crystal & space group & theory & result \\
\hline
Eu$_{2}$O$_{2}$S & #164 & r2SCAN & compression modulus 103 GPa \\
Mo$_{3}$Si$_{2}$O$_{13}$ & #1 & r2SCAN & formation energy -2.29 eV per atom \\
SrGdCrO4 & C2/m & r2SCAN+U & formation energy -3.14 eV per atom \\
Ti4CoNi & P4/mmm & r2SCAN & G-modulus 71.6 GPa; Young's modulus 185 GPa \\